r²SCAN+rVV10 run on a shorted capacitor of tetragonal (P42/nmc) Hf0.5Zr0.5O2 (100) between Pt(110) electrodes, 8 cation planes thick, ordered alloy, clamped to the polar phase's lattice, pseudocubic indices, fourfold axis in the plane along the polar phase's long axis, fcc Pt strained to fit the film, abrupt single-domain model, at the narrower of its two interfaces (remark: not checked against measurements; the electrode is strained by up to 5.7%; an electrode reconstructed; the film reconstructed here) finished: areal number density of film Zr to electrode Pt contacts = 12.6 per nm², min. contact length (film Zr to electrode Pt) = 2.81 Å, mean interfacial bond length between film Zr and electrode Pt = 3.17 Å